crystal; system; method; remark; net charge on the Kr atom by Bader partitioning [e]; largest shift in position of a host atom [angstrom]; host strain energy [eV]
amorphous phase of Sc2O3; one Kr atom, at one cell's bottleneck, in a ring of 5 Sc and 5 O atoms, centred 1.99 Å from the nearest atom of the undisturbed glass, closest contact Kr to O 2.43 Å, at the transition state; r2SCAN+rVV10; "a learned potential made the glass; bonds of the glass change; a lower path may be missing"; 0.00; 0.54; 2.02